Computed values

| formula | space group | system | functional | remark | result | lab value |
|---|---|---|---|---|---|---|
| InAlN<sub>2</sub> | R-3m, no. 166 | In<sub>Al</sub> (q = 0), 28-atom host supercell | HSE06@PBE | - | calculated widest gap near the Fermi level 2.954 eV; calculated gap between filled and empty levels 2.954 eV | Al0.5In0.5N (alloy, wurtzite, P63mc): optical gap 2.56 eV (film, sputtered on sapphire, degenerate n-type 10^20-10^21 cm-3, Burstein-Moss shifted) |
| Laves phase CsBi<sub>2</sub> | - | - | PBE | doubtful | density of states within about 0.4 eV of the Fermi level 0.372 states/eV per atom | - |
| TlInV<sub>2</sub>O<sub>6</sub> | R3, no. 146 | - | PBEsol | - | volume 24.1 Å³/atom | - |
| (11-20)-oriented SrAlGe surface | P-6m2, no. 187 | 10.7 Å thick film | r²SCAN | - | work function 3.72 eV | - |
| Li2AgAl3O6 | C2/m | neutral Li-on-Al antisite (site 1 of 2), 36-atom cell | PBE+D3 | doubtful | calculated widest gap near the Fermi level 2.599 eV | - |
| 4H-zinc sulphide | - | In<sub>Zn</sub> (site 2 of 2), In doping level: 6.25% | HSE06 | - | calculated gap between filled and empty levels 0.000 eV | - |
| CoCu | P-6m2 | (11-20) surface, 4.9 Å film | WC | - | density of states within about 0.2 eV of the Fermi level 1.073 states/eV per atom; spin polarisation near the Fermi level -68.68 %; largest spin moment on one atom 1.817 μB | - |
| copper (Cu) | - | (111) face, 12.4 Å thick film | MEAM (force field) | - | surface energy 1.17 J/m2 | Cu (Fm-3m): mean surface energy 1.67 J/m² (solid-vapour, used for boundary data at 1065 C) |
| (11-20)-oriented In<sub>2</sub>GaP<sub>3</sub> surface | P3m1, no. 156 | 4.1 Å thick film | PBEsol | - | ionization energy 5.49 eV | - |
| silver indium sulfide (AgInS<sub>2</sub>) | P3m1, no. 156 | (11-20) face, 4.1 Å thick film | PBEsol | - | mean distance to the nearest neighbour 2.397 Å; distance between the film's outermost nuclei 2.984 Å; shortest distance between two atoms 2.387 Å | - |
| InGaAl2N4 | Pm | Sn substituting for Ga, 1 in 4 | PBE | doubtful: it includes the strain energy of another functional's geometry | substitution energy 2.63 eV | - |
| (10-10)-oriented wurtzite magnesium telluride surface | P6<sub>3</sub>mc, no. 186 | 11.9 Å thick film | r²SCAN+D4 | - | electron affinity 2.96 eV | - |
| NbP | I41md | (110) surface, 8.2 Å film | revTPSS | - | ionization energy 3.91 eV | - |
| In3P2As | I-4m2 | (100) surface, 8.4 Å film | PBEsol | - | surface energy 0.64 J/m2 | - |
| BaCuCoAs2 | I-4m2 | (100) surface, 8.3 Å film | PET-OMat-S (machine-learned potential) | - | surface energy 0.55 J/m2 | - |
| MoSi<sub>3</sub>C<sub>4</sub> | P3m1, no. 156 | - | PBE | - | density of states within about 0.4 eV of the Fermi level 0.231 states/eV per atom | - |